DFT results

Q: What does rev-vdW-DF2 give for AuCoCl₃ in Cmc2₁?
A: The enthalpy of formation is -0.4 eV per atom.

Q: What does WC give for L12 TiAl3 in Pm-3m (-0.75% biaxial strain in the (001) plane)?
A: The reflectance R at λ = 589 nm is 52.06 %, the refractive index n (λ = 589 nm) is 3.299, the extinction coefficient κ (λ = 589 nm) is 3.007, the refractive index n (λ = 193 nm) is 0.741 and the extinction coefficient κ (λ = 193 nm) is 3.154.

Q: What does PBE0 give for As₄GeS₈ in F4̄3m?
A: The E_onset (α = 10 μm⁻¹) is 2.933 eV, the reflectance R at λ = 589 nm is 29.75 %, the refractive index n (λ = 589 nm) is 3.399, the extinction coefficient κ (λ = 589 nm) is 0.000, the refractive index n (λ = 193 nm) is 1.907 and the extinction coefficient κ (λ = 193 nm) is 2.081.

Task: estimate the HSE06 hybrid DFT result for SrTa₂O₆ in P4/mmm (biaxial ε∥ = +2%, (001) plane).
Answer: computed electronic band gap 3.5 eV
In experiments on unstrained SrTa2O6 (phase not stated), the band gap is 4.4 eV (powder).